Simulation summary

| compound | system | method | remark | result |
|---|---|---|---|---|
| gaseous SiMe3(iPr) | name: isopropyltrimethylsilane | PBE0-D3(BJ)//ωB97X-D3(BJ) | not checked against measurements | IP_vert 9.28 eV; AIE 8.27 eV |
| gaseous AuCl(C2H4) | name: chloro(ethylene)gold | r2SCAN-D4//ωB97X-D3(BJ) | not checked against measurements | IP_vert 9.58 eV; AIE 9.56 eV; vertical electron affinity EA_v 0.12 eV; AEA 0.93 eV; VDE (anion) 2.33 eV |
| gaseous In(SH)3 | name: tris(sulfanyl)indium | B2GP-PLYP-D3(BJ)//ωB97X-D3(BJ) | not checked against measurements | IP_vert 9.74 eV; AIE 9.14 eV; vertical electron affinity EA_v 0.34 eV; AEA 1.48 eV; VDE (anion) 2.51 eV |
| gaseous N2F4 | name: tetrafluorohydrazine | B2GP-PLYP-D3(BJ)//ωB97X-D3(BJ) | - | IP_vert 12.79 eV; AIE 11.50 eV |
| gaseous CuF | name: copper monofluoride | PBE0-D3(BJ)//ωB97X-D3(BJ) | the double hybrid and the other functionals disagree | IP_vert 10.37 eV |
| gaseous CClI | name: chloroiodomethylene | PBE0-D3(BJ)//ωB97X-D3(BJ) | - | IP_vert 9.13 eV; AIE 8.41 eV |
| gaseous AlCp | name: (cyclopentadienyl)aluminium | B2GP-PLYP-D3(BJ)//ωB97X-D3(BJ) | not checked against measurements | IP_vert 7.92 eV; AIE 7.56 eV |
| gaseous HfF4(AsH3) | name: (arsine)tetrafluorohafnium | PBE0-D3(BJ)//ωB97X-D3(BJ) | not checked against measurements | IP_vert 11.30 eV; adiabatic ionization energy (cation is a weakly bound complex of fragments) 9.57 eV; AEA 0.42 eV; VDE (anion) 1.62 eV |
| gaseous IrHCl2 | name: dichlorohydridoiridium | r2SCAN-D4//ωB97X-D3(BJ) | not checked against measurements | IP_vert 9.48 eV; AIE 9.45 eV; vertical electron affinity EA_v 2.56 eV; AEA 2.70 eV; VDE (anion) 2.86 eV |
| gaseous CBr3 | name: tribromomethyl radical | B2GP-PLYP-D3(BJ)//ωB97X-D3(BJ) | not checked against measurements | IP_vert 8.04 eV; vertical electron affinity EA_v 0.98 eV; AEA 2.26 eV; VDE (anion) 3.21 eV |
| gaseous SiBr(NMe2)3 | name: bromotris(dimethylamino)silane | r2SCAN-D4//ωB97X-D3(BJ) | not checked against measurements | IP_vert 7.56 eV; AIE 7.12 eV |
| gaseous SnCl4 | name: tin tetrachloride | B2GP-PLYP-D3(BJ)//ωB97X-D3(BJ) | not checked against measurements | IP_vert 12.06 eV; AIE 11.24 eV; vertical electron affinity EA_v 1.36 eV; AEA 2.46 eV; VDE (anion) 3.69 eV |
| gaseous SnMe3(iPr) | name: isopropyltrimethyltin | r2SCAN-D4//ωB97X-D3(BJ) | not checked against measurements | IP_vert 8.41 eV; AIE 7.51 eV |
| gaseous TiFCl2 | name: dichlorofluorotitanium | B2GP-PLYP-D3(BJ)//ωB97X-D3(BJ) | - | IP_vert 9.22 eV |
| gaseous SF | name: sulfur monofluoride | r2SCAN-D4//ωB97X-D3(BJ) | not checked against measurements | IP_vert 10.14 eV; vertical electron affinity EA_v 1.93 eV; VDE (anion) 2.27 eV |
| gaseous MoCl3(NEt2) | name: trichloro(diethylamido)molybdenum | PBE0-D3(BJ)//ωB97X-D3(BJ) | not checked against measurements | IP_vert 7.72 eV; AIE 7.32 eV; vertical electron affinity EA_v 1.24 eV; AEA 2.03 eV; VDE (anion) 2.94 eV |